Calculated properties

wurtzite AlN, Sc–vacancy defect pair (ScAl–VAl), charge -3, atom: Sc with 5 N at 1.94 to 2.65 Å, part of the defect | r²SCAN ΔSCF (remark: such values missed their lab check, which had only other elements) | Sc 2p core-level binding energy shift relative to substitutional Sc on the Al site in charge state 0 -1.64 eV | initial-state Sc 2p binding-energy shift with respect to the Sc_Al defect with charge 0 -1.55 eV | final-state screening term in ΔE_B(Sc 2p) relative to Sc_Al(q = 0) -0.09 eV